First-principles data

Crystal & Symmetry & System & Method & Remark & Result & measured \\
\hline
ordered CsFe$_2$Se$_{1.5}$S$_{0.5}$ & Amm2 & - & SevenNet-l3i5 (machine-learned potential) & without LO-TO splitting & highest zone-center phonon frequency 369 cm-1 & - \\
Cd2HgSeTe2 & Cm & +1.12% shear strain between [001] and [010] & DSH & - & calculated band gap 1.0 eV & - \\
AuAgSr$_2$AsPO$_8$ & Amm2 & - & PBEsol+D3(BJ) & - & energy of mixing from Sr2Ag2AsPO8 and Sr2Au2AsPO8 in the Amm2 structure 4.631 meV/atom & - \\
AuNbTiHf & P4mm & - & mBEEF & - & formation energy -0.3 eV/atom & - \\
ZnAg$_2$Cl$_4$ & I$\bar{4}$2m & - & GFN1-xTB (tight binding) & doubtful & hole mass (harmonic mean over directions) 2.417 m_e & - \\
CaTiF6 & Fm-3m & -1% uniaxial strain along [110] & Hartree-Fock & - & calculated band gap 18.1 eV & - \\
cubic aluminum nitride & F$\bar{4}$3m & +4.5% uniaxial strain along [001] & DD-RSH-CAM & - & calculated band gap 5.2 eV & unstrained AlN (zincblende, F-43m): band gap 5.34 eV \\
Zr$_4$Sn$_3$HfP$_2$ & Fmmm & - & mBEEF & - & density of states within about 0.2 eV of the Fermi level 0.761 states/eV per atom & - \\
H$_4$PbNCl$_3$ & R3 & at 4 GPa & r2SCAN & - & lattice constant a 7.226 Å; lattice constant c 10.43 Å; density 3.501 g/cm³; mean distance to the nearest neighbour 1.585 Å; shortest distance from N to its first shell of neighbours 1.022 Å; longest distance from N to its first shell of neighbours 1.032 Å & - \\
silver indium telluride & I$\bar{4}$2d & +1.5% uniaxial strain along [110] & HSE06 & - & lattice constant a 6.583 Å; lattice constant c 12.70 Å; density 5.769 g/cm³; mean distance to the nearest neighbour 2.813 Å; shortest distance from Ag to its first shell of neighbours 2.815 Å; longest distance from Ag to its first shell of neighbours 2.823 Å & unstrained AgInTe2 (chalcopyrite, I-42d): a = 6.42, c = 12.59 Å (298 K), density 6.08 g/cm³ \\
GaCoRuTi & F$\bar{4}$3m & at 2 GPa & PBEsol & - & lowest optical phonon at the zone centre (negative if imaginary) 232.2 cm⁻¹ & - \\
Na2MgZnSTe2 & Cm & - & PBEsol & - & volume 26 Å³/atom & - \\